First-principles data

compound	symmetry	functional	remark	density of states within about 0.2 eV of the Fermi level [states/eV per atom]	spin polarisation near the Fermi level [%]	largest spin moment on one atom [μB]
CoPd5	P-62m, no. 189	HSE03	doubtful: the run may have ended in a false, metastable or unconverged electronic or spin state	0.613	-63.75	2.580